Relaxed structures from a DFT study of interstitial W at the 90° Shockley partial in Si (Fd-3m)

They can include metastable forms and reference structures, such as a clean host or a free molecule. Learned potentials proposed many of the starting structures, and made any amorphous part.

The defect in the dipole's cell (Si576W), relaxed in r2SCAN:
577
Lattice="18.8433 -18.9121 -0.0004 21.0148 18.9121 -0.0003 0 0 15.3992" pbc="T T T"
Si 16.444 -12.999 0.041
Si 23.08 -12.988 0.043
Si 18.662 -12.206 0.037
Si 25.252 -12.152 0.036
Si 11.923 -9.855 0.028
Si 7.476 -6.654 0.048
Si 9.707 -5.787 0.044
Si 30.7 5.813 0.021
Si 32.944 6.653 0.042
Si 26.25 9.064 0.001
Si 28.491 9.858 0.027
Si 15.177 12.154 0.031
Si 21.755 12.212 0.036
Si 17.348 12.993 0.037
Si 23.969 13.003 0.046
Si 21.001 -16.15 0.098
Si 16.537 -15.358 0.08
Si 9.698 -3.371 0.066
Si 31.851 -3.044 0.096
Si 5.069 -2.745 0.106
Si 35.338 2.736 0.096
Si 8.643 2.899 0.128
Si 30.698 3.399 0.061
Si 4.335 3.571 0.1
Si 17.254 15.344 0.088
Si 23.873 15.362 0.089
Si 19.426 16.158 0.095
Si 37.945 -0.397 0.179
Si 2.479 0.405 0.188
Si 35.684 0.388 0.241
Si 4.738 -0.39 0.258
Si 9.091 0.621 0.531
Si 31.336 -0.882 0.687
Si 11.36 0.629 1.423
Si 29.052 -0.494 1.63
Si 15.744 -0.397 1.692
Si 24.663 0.417 1.735
Si 26.453 -3.566 1.819
Si 13.151 -3.475 1.823
Si 19.907 -3.543 1.83
Si 28.658 -2.827 1.779
Si 15.452 -2.743 1.819
Si 22.145 -2.735 1.823
Si 22.406 -0.383 1.771
Si 18.007 0.39 1.757
Si 18.281 2.739 1.816
Si 24.954 2.766 1.839
Si 11.771 2.911 1.784
Si 20.515 3.549 1.831
Si 13.986 3.596 1.803
Si 14.048 5.935 1.842
Si 15.287 -9.849 1.926
Si 21.947 -9.841 1.918
Si 28.518 -9.794 1.866
Si 17.521 -9.061 1.915
Si 24.143 -9.03 1.909
Si 30.736 -6.781 1.864
Si 17.559 -6.696 1.875
Si 24.17 -6.684 1.871
Si 13.086 -5.856 1.877
Si 19.794 -5.903 1.868
Si 26.377 -5.909 1.85
Si 27.238 3.532 1.89
Si 20.626 5.908 1.868
Si 27.314 5.897 1.905
Si 16.257 6.695 1.865
Si 22.857 6.704 1.879
Si 9.682 6.802 1.86
Si 16.283 9.037 1.904
Si 22.896 9.066 1.917
Si 11.9 9.814 1.866
Si 18.477 9.849 1.915
Si 25.126 9.854 1.93
Si 17.683 -16.146 2.014
Si 19.882 -15.35 2.013
Si 13.074 -13.039 1.976
Si 19.781 -12.994 1.967
Si 15.305 -12.224 1.961
Si 21.979 -12.196 1.961
Si 10.813 -9.027 1.955
Si 10.828 -6.621 1.957
Si 32.932 -6.024 1.977
Si 6.32 -5.884 1.978
Si 6.249 -3.511 2.017
Si 35.004 -2.778 2.028
Si 8.469 -2.647 2.027
Si 31.932 2.612 2.008
Si 5.435 2.771 2.034
Si 34.16 3.494 2.005
Si 7.563 3.664 2.04
Si 7.504 5.996 1.967
Si 29.583 6.624 1.958
Si 29.608 9.034 1.951
Si 18.445 12.203 1.958
Si 25.107 12.224 1.965
Si 20.642 13.002 1.967
Si 20.54 15.357 2.012
Si 22.735 16.155 2.021
Si 32.894 -3.703 2.054
Si 1.409 -0.398 2.106
Si 39.013 0.407 2.099
Si 34.624 -0.434 2.185
Si 5.808 0.425 2.204
Si 8.087 -0.309 2.389
Si 32.323 0.26 2.41
Si 12.375 -0.304 3.419
Si 25.715 -0.389 3.649
Si 27.98 0.348 3.552
Si 14.669 0.404 3.593
Si 29.64 -3.724 3.729
Si 25.426 -2.737 3.737
Si 12.029 -2.647 3.74
Si 19.081 -0.403 3.692
Si 21.333 0.41 3.704
Si 14.992 2.749 3.72
Si 17.217 3.531 3.744
Si 10.767 3.759 3.735
Si 18.636 -9.844 3.846
Si 25.224 -9.82 3.838
Si 14.167 -9.052 3.847
Si 20.851 -9.049 3.838
Si 27.421 -9.044 3.794
Si 14.199 -6.67 3.806
Si 20.885 -6.691 3.799
Si 27.426 -6.723 3.778
Si 29.641 -6.034 3.773
Si 16.454 -5.904 3.795
Si 23.099 -5.885 3.792
Si 16.556 -3.541 3.751
Si 23.206 -3.529 3.755
Si 18.819 -2.754 3.752
Si 28.372 2.68 3.783
Si 21.595 2.761 3.758
Si 23.85 3.555 3.766
Si 17.322 5.885 3.783
Si 23.959 5.918 3.803
Si 10.774 6.065 3.774
Si 12.993 6.741 3.772
Si 19.535 6.695 3.797
Si 26.207 6.703 3.828
Si 12.998 9.061 3.793
Si 19.572 9.053 3.834
Si 15.204 9.812 3.839
Si 21.785 9.852 3.846
Si 21.003 -16.15 3.946
Si 16.545 -15.354 3.932
Si 16.449 -12.994 3.892
Si 23.08 -12.989 3.893
Si 18.665 -12.204 3.886
Si 25.252 -12.154 3.886
Si 11.927 -9.853 3.878
Si 7.477 -6.652 3.897
Si 9.707 -5.786 3.894
Si 9.699 -3.369 3.916
Si 35.347 2.745 3.947
Si 30.71 3.367 3.899
Si 4.335 3.571 3.949
Si 30.713 5.787 3.886
Si 32.942 6.658 3.895
Si 26.247 9.076 3.857
Si 28.492 9.86 3.877
Si 15.183 12.14 3.892
Si 21.758 12.211 3.885
Si 17.348 12.993 3.89
Si 23.971 13.003 3.894
Si 17.255 15.345 3.946
Si 23.876 15.362 3.936
Si 19.429 16.157 3.946
Si 31.778 -2.894 3.96
Si 5.072 -2.744 3.953
Si 37.946 -0.399 4.03
Si 2.488 0.406 4.033
Si 8.641 2.899 3.978
Si 4.743 -0.389 4.104
Si 35.683 0.389 4.089
Si 31.316 -0.621 4.39
Si 9.088 0.621 4.38
Si 29.057 -0.604 5.349
Si 11.358 0.629 5.272
Si 15.746 -0.397 5.545
Si 28.652 -2.893 5.649
Si 22.402 -0.383 5.629
Si 18.01 0.39 5.613
Si 24.654 0.415 5.589
Si 11.77 2.911 5.633
Si 28.518 -9.793 5.717
Si 30.735 -6.777 5.71
Si 17.561 -6.692 5.726
Si 24.167 -6.689 5.721
Si 13.088 -5.855 5.727
Si 19.795 -5.901 5.72
Si 26.373 -5.919 5.701
Si 26.437 -3.58 5.669
Si 13.153 -3.474 5.673
Si 19.905 -3.542 5.683
Si 15.455 -2.743 5.671
Si 22.141 -2.734 5.678
Si 18.279 2.739 5.669
Si 24.956 2.76 5.683
Si 20.511 3.549 5.685
Si 27.253 3.505 5.703
Si 13.984 3.597 5.653
Si 14.047 5.936 5.694
Si 20.624 5.908 5.72
Si 27.325 5.881 5.741
Si 16.259 6.686 5.714
Si 22.854 6.705 5.731
Si 9.682 6.802 5.711
Si 11.9 9.817 5.714
Si 13.088 -13.021 5.825
Si 19.783 -12.992 5.818
Si 15.314 -12.211 5.812
Si 21.981 -12.196 5.812
Si 15.293 -9.84 5.776
Si 21.946 -9.842 5.768
Si 17.525 -9.055 5.766
Si 10.813 -9.025 5.804
Si 24.142 -9.033 5.759
Si 10.829 -6.619 5.807
Si 32.922 -5.993 5.806
Si 6.319 -5.88 5.826
Si 7.503 5.996 5.818
Si 29.589 6.632 5.798
Si 16.288 9.024 5.752
Si 29.608 9.037 5.801
Si 22.895 9.068 5.768
Si 18.479 9.846 5.764
Si 25.122 9.863 5.783
Si 18.45 12.199 5.806
Si 25.105 12.23 5.817
Si 20.646 13 5.815
Si 17.691 -16.143 5.865
Si 19.888 -15.347 5.863
Si 32.864 -3.661 5.866
Si 6.248 -3.509 5.866
Si 34.993 -2.765 5.873
Si 8.469 -2.646 5.877
Si 1.422 -0.398 5.949
Si 39.034 0.411 5.937
Si 31.952 2.651 5.853
Si 5.432 2.771 5.886
Si 34.174 3.518 5.859
Si 7.561 3.664 5.891
Si 20.548 15.356 5.859
Si 22.741 16.154 5.868
Si 34.626 -0.418 6.042
Si 5.804 0.425 6.056
Si 8.085 -0.308 6.24
Si 32.342 0.314 6.216
Si 12.373 -0.304 7.268
Si 28.056 0.321 7.342
Si 14.666 0.404 7.442
Si 19.088 -0.402 7.549
Si 25.761 -0.387 7.475
Si 27.421 -9.043 7.645
Si 20.89 -6.687 7.65
Si 27.427 -6.723 7.63
Si 29.646 -6.045 7.63
Si 16.456 -5.902 7.647
Si 23.104 -5.881 7.642
Si 29.654 -3.741 7.599
Si 16.558 -3.539 7.603
Si 23.213 -3.525 7.606
Si 18.822 -2.752 7.606
Si 25.435 -2.732 7.589
Si 12.027 -2.646 7.589
Si 21.343 0.408 7.564
Si 14.989 2.748 7.57
Si 28.387 2.669 7.606
Si 21.6 2.761 7.606
Si 17.212 3.531 7.596
Si 23.857 3.555 7.612
Si 10.768 3.76 7.585
Si 17.321 5.885 7.635
Si 10.774 6.066 7.624
Si 12.991 6.748 7.624
Si 19.533 6.697 7.648
Si 12.995 9.07 7.645
Si 16.455 -12.988 7.743
Si 23.079 -12.989 7.744
Si 18.67 -12.2 7.737
Si 25.251 -12.154 7.737
Si 11.93 -9.848 7.728
Si 18.639 -9.84 7.697
Si 25.224 -9.82 7.689
Si 14.169 -9.048 7.697
Si 20.854 -9.046 7.689
Si 14.201 -6.667 7.657
Si 7.475 -6.647 7.745
Si 9.707 -5.785 7.744
Si 30.72 3.39 7.734
Si 30.713 5.804 7.731
Si 23.962 5.917 7.651
Si 26.212 6.695 7.665
Si 32.946 6.666 7.743
Si 19.571 9.055 7.685
Si 26.249 9.072 7.7
Si 15.204 9.812 7.674
Si 21.784 9.853 7.697
Si 28.49 9.868 7.722
Si 15.184 12.139 7.711
Si 21.757 12.213 7.736
Si 17.35 12.991 7.733
Si 23.97 13.006 7.747
Si 20.998 -16.15 7.8
Si 16.554 -15.347 7.783
Si 9.698 -3.369 7.766
Si 31.791 -2.9 7.802
Si 5.071 -2.744 7.805
Si 35.361 2.756 7.795
Si 8.642 2.9 7.828
Si 4.332 3.57 7.801
Si 17.262 15.344 7.779
Si 23.875 15.364 7.789
Si 19.434 16.158 7.786
Si 37.978 -0.395 7.865
Si 2.481 0.405 7.888
Si 35.737 0.405 7.913
Si 4.739 -0.389 7.957
Si 31.334 -0.621 8.173
Si 9.088 0.622 8.231
Si 11.358 0.629 9.122
Si 29.095 -0.584 9.199
Si 15.741 -0.397 9.393
Si 24.719 0.408 9.441
Si 26.455 -3.567 9.521
Si 13.151 -3.474 9.523
Si 19.916 -3.539 9.535
Si 28.671 -2.872 9.505
Si 15.451 -2.743 9.52
Si 22.156 -2.73 9.532
Si 22.444 -0.382 9.479
Si 18.003 0.391 9.46
Si 18.277 2.74 9.517
Si 24.966 2.758 9.525
Si 11.77 2.911 9.483
Si 27.257 3.503 9.529
Si 13.984 3.598 9.503
Si 20.509 3.55 9.529
Si 14.047 5.937 9.542
Si 15.296 -9.838 9.626
Si 21.948 -9.84 9.619
Si 28.518 -9.791 9.568
Si 17.528 -9.053 9.617
Si 24.145 -9.029 9.61
Si 30.734 -6.766 9.575
Si 17.566 -6.69 9.577
Si 24.174 -6.684 9.572
Si 32.937 -6.026 9.636
Si 13.087 -5.854 9.577
Si 19.8 -5.898 9.571
Si 26.379 -5.908 9.552
Si 20.624 5.909 9.568
Si 27.327 5.879 9.579
Si 16.257 6.693 9.563
Si 22.855 6.706 9.578
Si 29.583 6.651 9.635
Si 9.682 6.804 9.561
Si 16.284 9.034 9.599
Si 29.604 9.049 9.645
Si 22.895 9.068 9.617
Si 11.898 9.825 9.572
Si 18.478 9.849 9.614
Si 25.125 9.857 9.63
Si 17.68 -16.144 9.723
Si 19.88 -15.349 9.719
Si 13.091 -13.015 9.672
Si 19.782 -12.992 9.67
Si 15.317 -12.208 9.662
Si 21.98 -12.195 9.663
Si 10.813 -9.024 9.653
Si 10.829 -6.619 9.657
Si 6.319 -5.882 9.678
Si 32.905 -3.71 9.673
Si 6.248 -3.51 9.718
Si 35.012 -2.771 9.707
Si 8.468 -2.646 9.727
Si 31.959 2.664 9.675
Si 5.434 2.772 9.736
Si 34.177 3.525 9.706
Si 7.562 3.665 9.741
Si 7.504 5.997 9.669
Si 18.446 12.203 9.655
Si 25.106 12.226 9.666
Si 20.642 13.003 9.666
Si 20.542 15.359 9.709
Si 22.736 16.156 9.721
Si 1.412 -0.396 9.808
Si 34.686 -0.417 9.843
Si 39.019 0.41 9.799
Si 32.441 0.332 9.931
Si 5.805 0.425 9.907
Si 8.085 -0.309 10.09
Si 12.372 -0.304 11.118
Si 25.833 -0.381 11.341
Si 28.158 0.335 11.256
Si 14.666 0.405 11.292
Si 25.463 -2.72 11.448
Si 12.027 -2.646 11.44
Si 19.085 -0.403 11.389
Si 21.341 0.408 11.395
Si 14.992 2.749 11.419
Si 28.379 2.687 11.437
Si 21.595 2.76 11.448
Si 17.215 3.535 11.445
Si 23.849 3.554 11.447
Si 10.768 3.76 11.434
Si 18.638 -9.842 11.547
Si 25.228 -9.815 11.54
Si 14.168 -9.05 11.546
Si 20.855 -9.045 11.539
Si 27.424 -9.037 11.496
Si 14.2 -6.668 11.507
Si 20.895 -6.686 11.501
Si 27.434 -6.714 11.481
Si 29.641 -6.003 11.491
Si 16.454 -5.903 11.495
Si 23.112 -5.875 11.494
Si 29.663 -3.686 11.474
Si 16.555 -3.54 11.451
Si 23.234 -3.519 11.46
Si 18.818 -2.753 11.451
Si 30.691 3.421 11.533
Si 17.321 5.89 11.485
Si 23.96 5.916 11.496
Si 10.775 6.065 11.474
Si 12.993 6.744 11.473
Si 19.534 6.697 11.497
Si 26.213 6.687 11.508
Si 12.998 9.065 11.494
Si 19.57 9.055 11.535
Si 26.249 9.066 11.549
Si 15.204 9.816 11.528
Si 21.784 9.853 11.546
Si 21.003 -16.149 11.65
Si 16.528 -15.356 11.643
Si 16.448 -12.996 11.594
Si 23.081 -12.987 11.594
Si 18.665 -12.204 11.589
Si 25.253 -12.15 11.588
Si 11.93 -9.85 11.577
Si 7.475 -6.652 11.598
Si 9.706 -5.787 11.594
Si 9.697 -3.37 11.616
Si 31.848 -2.961 11.591
Si 30.709 5.821 11.556
Si 32.944 6.663 11.591
Si 28.49 9.862 11.575
Si 15.182 12.143 11.567
Si 21.755 12.213 11.586
Si 17.348 12.995 11.585
Si 23.969 13.003 11.596
Si 17.257 15.348 11.632
Si 23.873 15.362 11.639
Si 19.429 16.161 11.641
Si 5.069 -2.745 11.655
Si 37.946 -0.394 11.73
Si 2.482 0.406 11.739
Si 35.323 2.744 11.66
Si 8.642 2.899 11.678
Si 4.336 3.572 11.65
Si 31.485 -0.684 11.802
Si 4.739 -0.389 11.808
Si 35.685 0.392 11.786
Si 9.088 0.621 12.081
Si 11.357 0.629 12.972
Si 29.452 -0.384 13.086
Si 15.744 -0.397 13.241
Si 24.679 0.414 13.245
Si 22.416 -0.385 13.315
Si 18.008 0.392 13.306
Si 11.771 2.911 13.333
Si 28.519 -9.793 13.417
Si 30.733 -6.772 13.415
Si 17.558 -6.698 13.425
Si 24.196 -6.661 13.421
Si 13.085 -5.856 13.427
Si 19.793 -5.904 13.418
Si 26.409 -5.868 13.401
Si 13.151 -3.475 13.373
Si 19.906 -3.544 13.379
Si 26.541 -3.513 13.367
Si 15.452 -2.743 13.369
Si 22.143 -2.735 13.371
Si 28.753 -2.693 13.378
Si 31.843 2.602 13.438
Si 18.281 2.741 13.367
Si 24.944 2.761 13.365
Si 20.516 3.549 13.38
Si 27.228 3.493 13.359
Si 13.985 3.597 13.352
Si 14.048 5.936 13.392
Si 20.626 5.909 13.417
Si 27.315 5.87 13.43
Si 16.257 6.696 13.415
Si 22.857 6.704 13.427
Si 9.683 6.803 13.41
Si 11.9 9.821 13.417
Si 13.064 -13.056 13.523
Si 19.785 -12.989 13.518
Si 15.297 -12.232 13.511
Si 21.984 -12.189 13.512
Si 15.283 -9.855 13.475
Si 21.957 -9.831 13.468
Si 17.518 -9.064 13.466
Si 10.811 -9.029 13.503
Si 24.155 -9.013 13.459
Si 10.827 -6.622 13.507
Si 32.932 -6.019 13.498
Si 6.318 -5.883 13.529
Si 32.906 -3.698 13.522
Si 7.504 5.996 13.518
Si 29.576 6.627 13.478
Si 16.283 9.038 13.453
Si 29.604 9.034 13.5
Si 22.895 9.066 13.466
Si 18.478 9.849 13.464
Si 25.126 9.854 13.479
Si 18.445 12.203 13.505
Si 25.106 12.224 13.515
Si 20.641 13.002 13.516
Si 17.687 -16.144 13.567
Si 19.885 -15.346 13.565
Si 6.247 -3.511 13.568
Si 35.01 -2.763 13.569
Si 8.468 -2.647 13.577
Si 39.016 0.409 13.649
Si 5.434 2.771 13.586
Si 34.102 3.469 13.581
Si 7.563 3.664 13.59
Si 20.539 15.358 13.561
Si 22.734 16.154 13.571
Si 1.411 -0.398 13.656
Si 34.611 -0.419 13.742
Si 32.317 0.268 13.71
Si 5.805 0.424 13.757
Si 8.085 -0.309 13.94
Si 12.374 -0.304 14.967
Si 14.668 0.404 15.141
W 30.277 0.957 15.078
Si 19.084 -0.403 15.239
Si 25.681 -0.425 15.17
Si 21.339 0.409 15.245
Si 27.885 0.396 15.214
Si 27.422 -9.042 15.344
Si 20.886 -6.693 15.347
Si 27.428 -6.721 15.328
Si 29.64 -6.032 15.332
Si 16.453 -5.906 15.344
Si 23.101 -5.889 15.339
Si 29.657 -3.721 15.288
Si 16.555 -3.542 15.3
Si 23.204 -3.536 15.298
Si 18.818 -2.754 15.3
Si 25.434 -2.768 15.276
Si 12.027 -2.647 15.289
Si 14.992 2.748 15.269
Si 28.264 2.739 15.333
Si 21.603 2.761 15.303
Si 17.216 3.534 15.294
Si 23.862 3.554 15.308
Si 10.769 3.76 15.284
Si 17.321 5.889 15.334
Si 23.962 5.916 15.349
Si 10.776 6.065 15.323
Si 12.994 6.743 15.321
Si 19.535 6.697 15.346
Si 12.998 9.065 15.341
Si 18.634 -9.847 15.395
Si 25.226 -9.818 15.388
Si 14.164 -9.056 15.396
Si 20.851 -9.051 15.387
Si 14.197 -6.673 15.356
Si 26.214 6.686 15.365
Si 19.57 9.055 15.385
Si 15.201 9.823 15.384
Si 21.784 9.852 15.396
